First-principles data

Within r2SCAN meta-GGA, monoclinic Y6As2PS3 (space group C2/m, no. 12) is found to have an imaginary dielectric function ε2 (interband only) at 3 eV of 5.4 and an imaginary dielectric function ε2 (interband only) at 5 eV of 7.4.